formula & symmetry & case & theory & remark & result \\
\hline
Hf3WN6 & Cmc21 & - & G0W0 from r2SCAN (with r2SCAN's spin-orbit coupling added) & - & computed G0W0+SOC direct band gap 2.96 eV; computed G0W0+SOC direct–fundamental gap difference 0.33 eV \\
MnCoGa & P4/mmm & double counting: fixed, bands: r2scan, kelvin: 600 & r2SCAN+DMFT at 600 K with a fixed double counting, paramagnetic, with an assumed rate for phonons & - & DMFT resistivity in the paramagnetic state at 600 K 196 μΩ cm; paramagnetic-state thermoelectric power at 600 K from dynamical mean-field theory 1 uV/K \\
wurtz-stannite ZnCu2SiS4 & - & - & r2SCAN with the gap of HSE06, with independent particles & - & n_max at 1550 nm 2.54 \\
MgCa3Se4 & P4/mmm & (110)-oriented surface & r2SCAN+rVV10 & - & ionisation potential from a semi-local functional 4.93 eV; EA (semi-local DFT) 2.48 eV \\
NbTe4 & P4/ncc & - & r2SCAN+rVV10 & - & total magnetic moment per atom 0.0 μB/atom \\
Lu2ZrO5 & P-1 & window: 120 400 & DFT-r2SCAN & with a line 73% as strong at 369 cm⁻¹ & wavenumber of the most intense Raman band in the 120–400 cm⁻¹ region 351 cm⁻¹ \\
C15 Al2La & - & - & DFT-r2SCAN & - & total magnetic moment per atom 0.0 μB/atom \\
RuMgLaBaO6 & I-4 & - & DFT-r2SCAN & - & total magnetic moment per atom 0.0 μB/atom \\
TiSc2O5 & Cmc21 & - & DFT-r2SCAN & - & κ_L along a at 300 K (BTE, r2SCAN) 9.38 W/(m K); κ_lat,b (300 K, BTE, r2SCAN) 7.71 W/(m K); r2SCAN BTE lattice thermal conductivity along c at 300 K 9.33 W/(m K); Λ_50 at 300 K (phonon BTE, r2SCAN) 50.0 nm; average lattice thermal conductivity κ_L at 300 K without isotope scattering (Boltzmann transport equation, r2SCAN) 8.82 W/(m K); four-phonon contribution to the total scattering rate of heat-carrying phonons at 300 K (BTE, r2SCAN) 8.6 % \\
Sc4GeN3 & P63/mmc & - & DFT-r2SCAN & - & total magnetic moment per atom 0.0 μB/atom \\
ZnNa4TeO6 & C2 & - & DFT-r2SCAN & - & crystal density 4.60 g cm⁻³; energy above the convex hull of competing phases -10 meV per atom; cohesive energy per atom 3.79 eV/atom \\
double perovskite Cs2AgAsCl6 & Fm-3m & - & r2SCAN+rVV10, without spin-orbit coupling, over all directions & - & effective mass of electrons 0.36 m0 \\
Cu2NiSnO4 & P2/m & - & DFT-r2SCAN & - & highest magnetic moment on any atom 1.63 μB; volume magnetization μ_0M 0.00 T; E(lowest non-FM order) − E(FM) -6 meV per magnetic atom \\
AlGeO3 & P-31m & temperature: 300, mass of: O, mass: 300.0 & Boltzmann equation in the hybrid HSE06, with O's mass set to 300 & - & proportion of lattice thermal conductivity due to interband phonon tunnelling at 300 K (Boltzmann transport, HSE06, modified mass for one element) 1.57 %; Γ_4ph/Γ_total of heat-carrying modes (300 K, BTE, HSE06, modified mass for one element) 2.7 %; phonon mean free path at 50% cumulative lattice thermal conductivity at 300 K (BTE, HSE06, one element's mass changed) 172.8 nm; a-axis lattice thermal conductivity at 300 K (BTE, HSE06, atomic mass of one element modified) 19.36 W/(m K); lattice thermal conductivity along the b axis at 300 K from the Boltzmann transport equation in HSE06 with the atomic mass of one element changed 19.36 W/(m K); κ_lat,c (300 K, BTE, HSE06, mass substitution on one element) 13.42 W/(m K) \\
Ta3N & P6322 & (10-11)-oriented surface & DFT-r2SCAN & - & work function Φ 4.0 eV \\
BiSc2Te & Pbcm & - & DFT-r2SCAN & - & computed band gap E_g 0.0 eV \\
Hg2LaTe & Cmcm & (131)-oriented surface & r2SCAN+rVV10 & - & work function Φ 3.3 eV \\
In2SbTe & P4/mmm & - & DFT-r2SCAN & - & root-mean-square Fermi speed ⟨v_F²⟩^(1/2) 10.97 10⁵ m/s; a-axis plasma frequency 6.03 eV; ħω_p,b 6.03 eV; c-axis plasma frequency 5.68 eV \\
MoHfN2 & Pnma & - & DFT-r2SCAN & - & Λ_50 at 300 K (phonon BTE, r2SCAN) 47.5 nm; four-phonon contribution to the total scattering rate of heat-carrying phonons at 300 K (BTE, r2SCAN) 2.8 % \\
MnZnMg6O8 & P4/mmm & (001)-oriented surface & r2SCAN+U & - & surface energy per unit area 0.9 J m⁻² \\
Fe3Si & P4/mmm & (110)-oriented surface & DFT-r2SCAN & - & work function Φ 4.7 eV \\
ZnLaC & C2/m & - & a learned potential, harmonic, on a structure that the potential relaxed and DFT didn't & - & minimum optical mode frequency at Γ from a machine-learning force field (MLFF, imaginary modes negative) 75 cm⁻¹; MLIP highest zone-center phonon frequency without the non-analytical correction 1505 cm⁻¹; lowest phonon frequency at cell-doubling wavevectors from a machine-learning potential (negative if imaginary) 39 cm⁻¹; largest imaginary phonon frequency from a machine-learning potential (given as negative, 0 if none) 0 cm⁻¹; highest phonon wavenumber calculated with a machine-learning force field 1510 cm⁻¹; average phonon frequency from a machine-learning interatomic potential 251 cm⁻¹ \\
orthorhombic FeLaO3 & Pnma & - & DFT-r2SCAN & - & Λ_50 at 300 K (phonon BTE, r2SCAN) 51.2 nm; four-phonon contribution to the total scattering rate of heat-carrying phonons at 300 K (BTE, r2SCAN) 6.7 % \\
Pd2Se & Pnma & - & DFT-r2SCAN & - & total magnetic moment per atom 0.0 μB/atom \\
Mg4GeSi & R-3m & - & AMSET without the carriers' screening of phonons (r2SCAN's bands fitted to HSE06's, with spin-orbit coupling) & - & AMSET-calculated hole mobility μ_h at 300 K 162 cm²/(V s); p-type PF_max (AMSET, 300 K) 30.4 μW/(cm K²); AMSET thermopower at 300 K for 10¹⁹ cm⁻³ hole doping 309 uV/K; dimensionless figure of merit at 300 K, optimized over hole concentration, for an assumed phonon thermal conductivity 0.52; second-best-axis μ_p at 300 K computed with AMSET 164 cm²/(V s); Fröhlich scattering rate for holes in the pristine material at 300 K 23.2 per ps \\
InNaSe2 & R-3m & (10-14)-oriented surface & DFT-r2SCAN & - & surface energy per unit area 0.3 J m⁻² \\
CdMgSi2P4 & I-4 & - & r2SCAN+rVV10 & - & total magnetic moment per atom 0.0 μB/atom \\
GaTi3O & Cmcm & spin-orbit: if heavy & DFT-r2SCAN & - & r2SCAN square-wire resistivity ρ (w = 8 nm, T = 300 K, any SOC correction included) 31.9 μΩ cm \\
ZnAg2GeTe4 & I-4 & - & DFT-HSE06 & - & computed minimum direct band gap 0.90 eV \\
Sc2S3 & Fddd & - & DFT-r2SCAN & - & V/N 21 Å³/atom \\
PdK2S2 & Immm & - & r2SCAN+rVV10 & - & compression modulus 41 GPa \\
Al2Mg2BaN4 & Cm & - & r2SCANh & - & optical dielectric constant 4.96; frequency of the lowest Γ-point optical mode 110 cm⁻¹; ω_max(Γ) with LO–TO splitting 788 cm⁻¹ \\